Computed values

Within PBEsol, NaTeAsO5 (space group No. 2) is found to have an E_onset (α = 10 μm⁻¹) of 3.473 eV, a 589 nm reflectivity of 13.45 %, an optical constant n at 589 nm of 2.158, an extinction coefficient k at 589 nm of 0.000, an optical constant n at 193 nm of 1.724 and an extinction coefficient k at 193 nm of 0.980. Within HSE06, the (110) surface of Mg2NiAg (space group Fm-3m) (4.5 Å film) is found to have a density of states N(E) averaged over approximately E_F ± 0.2 eV of 0.409 states/eV per atom. Within HSE06+D3(BJ), a sheet of ZrPtSe2Te2 (space group Cm) (1 layer) (remark: doubtful: it includes the strain energy of another functional's geometry) is found to have an enthalpy of formation of -0.65 eV atom⁻¹. Within PET-OMAD-S (machine-learned potential), Al4GaPAs4 (space group No. 8) is found to have an enthalpy of formation of -0.43 eV atom⁻¹. The (100) surface of Mg2HgZn2Te5 (space group Imm2) (8.9 Å film) was studied in HSE06, where its ionization potential (IP) equals 5.89 eV. Within BLYP, a neutral Ru-on-P antisite in CaRuFeP2 (space group I-4m2) (25-atom cell) is found to have a density of states N(E) averaged over approximately E_F ± 0.4 eV of 0.642 states/eV per atom, an electron spin polarization in an energy window around E_F of -9.59 %, a net spin magnetization integrated over the cell of 2.275 Bohr magnetons and a maximum local spin moment of 1.011 Bohr magnetons. Within SevenNet-0+D3(BJ) (machine-learned potential), Cu4Ge2Se5S (space group No. 1) is found to have an average volume per atom of 20.7 Å^3/atom. A substitutional Cd impurity at the Pd site in SnPdAu2 (space group No. 119) (substitution level 1/8) was studied in PBEsol (remark: doubtful), where its density of states N(E) averaged over approximately E_F ± 0.4 eV equals 0.404 states/eV per atom. Within HSE06, Er substituting for Y in Y2C3N6 (space group C2/m) (25% Er) (remark: doubtful) is found to have a calculated largest energy gap near the Fermi level of 3.531 eV. Within WC, a substitutional La impurity at the Y site in AuYO2 (space group No. 194) (substitution level 1/8) is found to have a calculated largest energy gap near the Fermi level of 2.615 eV and a calculated gap between the highest occupied and lowest unoccupied levels of 2.615 eV. Within HISS, a (100)-oriented surface of Zn2Cd3S5 (space group No. 5) (film 8.9 angstroms in thickness) is found to have an EA of 4.32 eV. Within optB88-vdW, a (100)-oriented surface of Ga3PtBa (space group No. 107) (film 13.4 angstroms in thickness) is found to have a work function Φ of 3.67 eV. A (11-20)-oriented surface of In5N4P (space group No. 160) (film 5.4 angstroms in thickness) was studied in PET-OMAD-S (machine-learned potential), where its surface energy σ equals 1.09 J/m^2. Within r2SCAN, a (110)-oriented surface of Al2Cu4TiSc (space group No. 141) (film 6.4 angstroms in thickness) is found to have a density of states N(E) averaged over approximately E_F ± 0.2 eV of 0.542 states/eV per atom. Within MN12-SX, Au substituting for Ga in rock-salt GaN (space group Fm-3m) (1 in 16) is found to have a calculated largest energy gap near the Fermi level of 1.228 eV and a calculated gap between the highest occupied and lowest unoccupied levels of 1.228 eV. As measured, undoped GaN (wurtzite, P63mc) has a band gap of 3.39 eV (298 K). Within HSE06, a (100)-oriented surface of AlPt8 (space group No. 139) (film 16.5 angstroms in thickness) is found to have a density of states N(E) averaged over approximately E_F ± 0.2 eV of 0.682 states/eV per atom.